Computed values

HfF4 (100) surface, ligand transfer F* + GeCl4 → Cl* + GeFCl3, which hands Cl to a top Hf atom (originally bonded to 6 F), 1.52 nm² surface cell; r2SCAN+rVV10; interatomic Cl-Hf distance in the activated complex (bond made by the reaction) 2.54 Å; interatomic Ge-F distance in the activated complex (bond made by the reaction) 2.08 Å; interatomic Ge-Cl distance in the activated complex (bond cleaved by the reaction) 2.44 Å; interatomic F-Hf distance in the activated complex (bond cleaved by the reaction) 2.04 Å; lower bound on ν‡, the imaginary frequency at the saddle point 61 cm-1